Crystal & System & Theory & Interatomic distance d_N–W from the defect N, averaged over 2 adjacent W atoms [Å] \\
\hline
2H-tungsten diselenide & nearest-neighbor N$_{Se}$–Nb$_{W}$ pair, 2H, expt. lattice constants, q = 0, Cs defect symmetry & HSE & 1.980 \\